Calculated properties

Task: estimate the PET-MAD-S 1.6 (machine-learned potential) result for the trigonal Mg<sub>2</sub>Ti<sub>4</sub>CN (11-20) surface in P-3m1, no. 164 (4.6 Å thin film).
Answer: γ<sub>surf</sub> 2.15 J/m2

Task: estimate the DFT (PBEsol) result for the t-LaNbO<sub>4</sub> (101) surface (4.9 Å thin film).
Answer: γ<sub>surf</sub> 0.86 J/m2

Task: estimate the EAM (force field) result for the monoclinic Ag<sub>2</sub>Al (001) surface in C2/c, no. 15 (4.6 Å thin film) (remark: doubtful).
Answer: γ<sub>surf</sub> 0.96 J/m2

Task: estimate the DFT (PBEsol) result for the orthorhombic CrRu<sub>2</sub> (010) surface in Pnma, no. 62 (8.0 Å thin film).
Answer: γ<sub>surf</sub> 3.12 J/m2